According to r2SCAN + SOC, CsK₂Mg₂F₇ (space group I4/mmm, No. 139) has a valence spin splitting of 0.00 meV, a valence spin splitting coefficient α of 0.00 eV Å, a conduction spin splitting of 0.00 meV and a conduction spin splitting coefficient α of 0.00 eV Å.